bare Mo(110), surface Mo atom (bonded to 10 Mo, and to Ga of the adsorbate; 0.1 Å below the adsorbate-free surface's top heavy atom; one of 3 alike) beside reacted GaEt3 (split into C4H10Ga (on Mo) and C2H5 (on Mo)), coverage 0.89 per nm² / RPBE ΔSCF on r2SCAN+rVV10 geometries (remark: its lab check passed, but had no case like this; other products may be lower) / core-level Mo 3d5/2 binding energy (from the Fermi level, calibrated to one measured line) 227.55 eV / core-level Mo 3d5/2 binding-energy shift (relative to the substrate's own line) -0.35 eV